DFT results

* m-hafnium dioxide, Ru replacing Hf, q = -3, S = 1/2, approximately C1 symmetry: PBEsol on HSE06 geometries (remark: this charge is never the stable one) net spin magnetization summed over all Hf sites -0.03 electrons, net spin magnetization summed over all O sites 0.12 electrons, net spin magnetization summed over all Ru sites 0.91 electrons